First-principles data

Within DD-PBE0, interstitial hydrogen in amorphous indium silicon oxide (In:Si = 5:1) (mean over samples) (remark: a learned potential made the glass; not checked against measurements; some of its traps are shallow in r2SCAN, and may ionise in a larger cell) is found to have a (+1/-1) charge transition level below the conduction band minimum, between the most stable site of each charge state of -0.19 eV.